Within r2SCAN+D3(BJ)-ATM, C5H6N2O4 (P-1) (at 1.5 GPa) (remark: doubtful) is found to have an electron effective mass m* of 2.67 mₑ.

Sc6WO12 (R-3) (+1.2% biaxial strain in the (0001) plane) was studied in r2SCAN (remark: doubtful), where its electron effective mass m* equals 5.00 mₑ.

Within MS0, trigonal ScTlSe2O8 (P-3m1) is found to have an electron effective mass m* of 0.63 mₑ.

Within r2SCAN, monoclinic Ag3P11 (Cm) (-3% (001) biaxial strain) is found to have an electron effective mass m* of 0.47 mₑ.

Within PBEsol+U, cubic Sr2UCdO6 (Fm-3m) (remark: doubtful) is found to have an electron effective mass m* of 6.07 mₑ.

Within r2SCAN, dolomite CaMgC2O6 (R-3) (remark: doubtful: two programs disagree under PBEsol) is found to have an electron effective mass m* of 1.66 mₑ.

Within r2SCAN, tetragonal Hg2Pb3S4Se (I-4m2) (remark: doubtful) is found to have an electron effective mass m* of 1.03 mₑ.

2H-tungsten(IV) selenide (under +1.12% shear between [1-100] and [11-20]) was studied in r2SCAN+rVV10 (remark: doubtful), where its electron effective mass m* equals 0.50 mₑ.

trigonal SrZrWO6 (P312) was studied in r2SCAN, where its electron effective mass m* equals 2.32 mₑ.

monoclinic K2Li2HfS4 (C2/m) (lattice fixed to that of K2Li2HfSe4) was studied in rev-vdW-DF2 (remark: doubtful), where its electron effective mass m* equals 0.63 mₑ.

monoclinic ordered K2Na0.5Li0.5BP2 (Cm) (under 1 GPa pressure) was studied in PBEsol, where its electron effective mass m* equals 0.91 mₑ.

Within TASK, orthorhombic PbSnSSe (Pmm2) is found to have an electron effective mass m* of 0.23 mₑ.

Ag2InAlSSe3 (P1) was studied in PBEsol, where its electron effective mass m* equals 0.09 mₑ.

Within r2SCAN+D3(BJ), monoclinic C3Cl3N3 (C2/c) (under 4 GPa pressure) is found to have an electron effective mass m* of 2.23 mₑ.

triclinic C2H7N3O2 (P-1) (under 2 GPa pressure) was studied in r2SCAN+D3(BJ), where its electron effective mass m* equals 2.90 mₑ.

Within TASK, TiHf2S3Se3 (R3) is found to have an electron effective mass m* of 0.75 mₑ.